Computed values

| formula | system | functional | remark | lower bound on the transition state's imaginary frequency [cm-1] |
|---|---|---|---|---|
| amorphous SiO2 surface bearing 4.1 Si-CH3 groups per square nanometer | etch step (*O)3Si(CH3) + HCl(g) → (*O)2SiCl(CH3) + *OH (HCl breaking the Si-O back bond), Si site with initial Si-O bond lengths of 1.61, 1.64 and 1.66 Å and Si-C of 1.84 Å, cleavage of the 1.66 Å bond, 1.45 nm² surface cell | r2SCAN+rVV10 | one patch of a glass that a learned potential made; one site of one small amorphous model; so low a frequency is only rough | 67 |
| Si(100)-(2×1), with one OH and one H on each dimer, and every OH on the same side of the row | reaction O-H* + SiH2Cl2 → O-SiH2Cl* + HCl (first ligand exchange), 1.18 nm² cell | r2SCAN+rVV10 | so low a frequency is only rough | 42 |